GaAlV2O8 in P2
functional: r²SCAN
E_f: -2.54 eV per atom

matlockite (PbClF) in P4/nmm
functional: r²SCAN
E_f: -2.04 eV per atom
measured: formation enthalpy = -534 kJ/mol (tetragonal)